Calculated properties

ordered Hf0.25Zr0.75O2 in No. 2
functional: hybrid DFT (HSE06)
calculated min. direct gap: 5.35 eV

La1 Mg6 Sn2 in No. 12, H in an interstitial position (H_i)
functional: DFT (r2SCAN)
binding energy Eb of one inserted H atom: 0.09 eV
relaxation volume Ω_rel of an interstitial hydrogen atom: 7.0 Å3
ΔM_tot of the cell on adding one H atom: 0.00 μ_B